| crystal | system | functional | remark | stable charge state q for EF anywhere in the SnO band gap [e] |
|---|---|---|---|---|
| (V_O + F) complex near the interface of an amorphous Al2O3 layer on SnO(001) | located in SnO, interface 1 at a distance of 2.7 Å | TASK | one site in one model; shallow levels aren't counted | 1 |